First-principles data

Task: estimate the r2SCAN+U result for the (0001) surface of trigonal ordered Ba0.5Ca0.5Fe2O4 (P-31m) (top layer half a layer of Ca, then 3 O).
Answer: computed electronic band gap of the surface 3.18 eV

Task: estimate the HSE06 result for the (10-10) surface of hexagonal barium platinate (P6_3mc) (top layer Ba, then O, from the bulk band edges).
Answer: EA 0.9 eV

Task: estimate the r²SCAN result for the (101) surface of orthorhombic cesium chromate (Pnma) (top layer O, then O).
Answer: surface formation energy 0.3 J/m2

Task: estimate the HSE06 result for the (0001) surface of rhombohedral Ba3ZnO4 (R-3c) (top layer half a layer of O, then Ba3ZnO3, from the bulk band edges).
Answer: valence band maximum below the vacuum level 3.6 eV

Task: estimate the r²SCAN result for the (10-110) surface of rhombohedral MgTiN2 (R-3m) (top layer N, then MgTi, from the bulk band edges).
Answer: EA 3.7 eV

Q: What does r²SCAN give for the (11-1) surface of monoclinic Sr2Pt2In (C2/c) (top layer In, then Sr)?
A: The shift of the outer In atoms toward the vacuum, relative to the slab midplane is -0.10 Å.

Q: What does HSE06 give for N vacancy in InGaN2 (Pmc21) (site 2b at 0.5 0.36 0.14) (remark: further charges may be stable)?
A: The (2+/+) level relative to the valence band maximum is 0.04 eV, the (2+/+) level's depth below the conduction band minimum is 1.54 eV, the (+/0) level relative to the valence band maximum is 1.57 eV and the (+/0) level's depth below the conduction band minimum is 0.01 eV.

Q: What does r²SCAN give for the (210) surface of orthorhombic copper manganese arsenide (Pnma) (top layer As, then Mn)?
A: The m_loc of the uppermost Mn sites is 4.12 Bohr magnetons.

Q: What does r²SCAN give for the (100) surface of fersmite (calcium metaniobate) (top layer half a layer of Ca, then O)?
A: The surface formation energy is 1.3 J/m2.

Q: What does HSE06 give for Cl on O's site in Zr2WO4(PO4)2 (Pbcn) (site 8d at 0.15 0.04 0.93)?
A: The (+/-) level relative to the valence band maximum is 4.15 eV and the (+/-) level's depth below the conduction band minimum is 1.12 eV.

Q: What does r2SCAN with HSE06 band edges give for interstitial O in In2TeO6 (P321)?
A: The (2+/+) level relative to the valence band maximum is 0.68 eV, the (2+/+) level's depth below the conduction band minimum is 2.40 eV, the (+/0) level relative to the valence band maximum is 1.66 eV, the (+/0) level's depth below the conduction band minimum is 1.42 eV, the (0/2-) level relative to the valence band maximum is 2.97 eV and the (0/2-) level's depth below the conduction band minimum is 0.12 eV.

Q: What does r2SCAN+rVV10 with HSE06 band edges give for a Cr_Zn center in tetragonal AgCuZnSiTe4 (I-4) (remark: further charges may be stable)?
A: The ZPL (h⁺ capture at q = -1) is 0.70 eV, the lattice relaxation energy for hole capture by the -1 charge state is 0.09 eV, the free-to-bound emission peak (radiative hole capture, initial q = -1) is 0.61 eV and the emission linewidth at 300 K for hole capture by the -1 charge state is 0.16 eV.